Calculated properties

alpha-alumina (space group R-3c, #167), La_Al–Y_Al, charge -1, spin 1/2, about C1 symmetry, nucleus: Al with 6 O at 1.80 to 1.99 Å, 4.72 Å from the atom with the most spin by r2SCAN on HSE06 geometries -> ²⁷Al CQ -5.60 MHz, spin-up minus spin-down electron count in the atom's Voronoi cell 0.009 electrons
w-aluminum nitride, Zr_Al–Zr_Al, charge -1, spin 1/2, about Cs symmetry, nucleus: Al with 4 N at 1.83 to 1.90 Å, 3.25 Å from the atom with the most spin, mean of 2 alike by r2SCAN on HSE06 geometries -> ²⁷Al CQ -3.24 MHz, spin-up minus spin-down electron count in the atom's Voronoi cell 0.005 electrons